DFT results

Calculations on a neutral missing antimony atom in chalcopyrite ZnGeSb2 (32-site supercell, all Δμ = 0 relative to the elemental phases) with DFT (LDA) yield an E_form of 1.81 eV.
Calculations on Br2 Ca1 Cl1 K1 (space group Cmcm, No. 63) with DFT-PBEsol yield a shear sound speed (polycrystalline) of 1.895 km/s and a θD from elastic constants of 203.0 K.
With PET-OMat-S (machine-learned potential), we obtain for SrLaZn2Si2 (space group P-3m1) a V/N of 23.5 Å^3/atom.
With DFT (LDA), we obtain for a (0001)-oriented film of In1 Sn3 (~11 Å thick, outermost In replaced by Ga) an electron work function of 4.26 eV.
Calculations on Ge4 Si1 Sn5 (space group Cm, No. 8) with DFT-r2SCAN yield a ΔHf of 0.08 eV atom⁻¹.
Calculations on ScTaO4 (space group P2/m) with rVV10 yield a V/N of 13.4 Å^3/atom.
Calculations on the (311) facet of purple plague (AuAl2) (d_slab = 9.1 Å) with DFT-r2SCAN yield an electron work function of 4.68 eV.
With DFT-HSE06, we obtain for neutral antisite silver on the copper sublattice (site 2 of 3) in Ag1 Cu7 (space group Cmmm, No. 65) (simulation box of 32 atoms) a mean density of states in a window of roughly ±0.4 eV centred on EF of 0.218 states/eV per atom.
Calculations on N2 O1 Ta1 Y1 (space group Pmc2_1, No. 26) with MACE-MPA-0 (machine-learned potential) yield a ΔHf of -2.01 eV atom⁻¹.
Calculations on Pd2 Si2 Zr1 (space group I4/mmm, No. 139) with DFT-PBEsol yield a V/N of 15.5 Å^3/atom.
Calculations on a neutral missing platinum atom (next to 8 Al, 5 Pt and 1 Ru) in Al4 Pt2 Rh1 Ru1 (space group P4mm, No. 99) (simulation box of 32 atoms) with TM yield a mean density of states in a window of roughly ±0.4 eV centred on EF of 0.309 states/eV per atom.
Calculations on the (111) surface of Y6In2C (space group Fm-3m) (16.8 Å film) with DFT-HSE06 yield a calculated bandgap of 0.00 eV.
With DFT-r2SCAN, we obtain for a (100)-oriented As2 Ba1 Nb1 Rh1 surface (space group I-4m2, No. 119) (d_slab = 6.1 Å) an electron work function of 3.40 eV.
Calculations on a molybdenum atom occupying a vanadium lattice site (next to 4 Co, 6 Ga and 4 V) in Co2 Ga2 V3 (space group R-3m, No. 166) (substitution level 1/12) with PBEsol+DMFT yield a largest lasting magnetic moment of any d shell in the paramagnetic regime of 0.466 Bohr magnetons and an instantaneous d-shell moment (maximum over sites) of 1.898 Bohr magnetons.
With r2SCAN+SOC, we obtain for the (10-10) surface of RhCu5 (space group R32) (3.8 Å film) an electron work function of 4.59 eV.
With r2SCAN+SOC, we obtain for Nb6 Ti2 Zr1 (space group C2/m, No. 12) a V/N of 18.3 Å^3/atom.